Cu2Mn(AsO4)2 (P-1, no. 2), (001) surface plane by r2SCAN+U → surface energy 0.52 J/m2
Ba6SnNb4O18 (R-3m, no. 166), (0001) surface plane by r²SCAN → surface energy 0.65 J/m2
Zr2Zn3Al (R-3m, no. 166), (10-11) surface plane by r²SCAN → surface energy 1.75 J/m2
Nd2Ag2InSn (P3m1), (0001) surface by r2SCAN+rVV10 → surface energy 1.29 J/m2
ScPd2Au (Pmmn, no. 59), (021) surface plane by r2SCAN+rVV10 → surface energy 1.77 J/m2
TaPt2 (Cmcm, no. 63), (110) surface plane by r²SCAN → surface energy 2.28 J/m2
TaNi5Zn2 (I4/mmm, no. 139), (112) surface plane, NSP calculation by r²SCAN → surface energy 2.39 J/m2
CdSnBi2 (I-42d, no. 122), (101) surface plane by r²SCAN → surface energy 0.38 J/m2
MnNb8Mo3O32 (P1, no. 1), (100) surface plane by r²SCAN (remark: may be polar) → surface energy 0.86 J/m2
Gd2HgS4 (I-42d), (310) surface by r²SCAN → surface energy 0.60 J/m2
Cu2HgIn2S5 (Cm, no. 8), (71-2) surface plane by r2SCAN+rVV10 → surface energy 0.61 J/m2
ZrNi4Zn (F-43m, no. 216), (211) surface plane, NSP calculation by RPBE → surface energy 1.80 J/m2
Mg2Al2S5 (P-3m1, no. 164), (0001) surface plane by r2SCAN+rVV10 → surface energy 0.12 J/m2
CdAsP (I212121), (011) surface by r²SCAN → surface energy 0.70 J/m2
ZrRhZn (Cmcm, no. 63), (130) surface plane by r²SCAN → surface energy 1.62 J/m2
MnFe6Co5 (Cmmm, no. 65), (021) surface plane by r²SCAN → surface energy 2.69 J/m2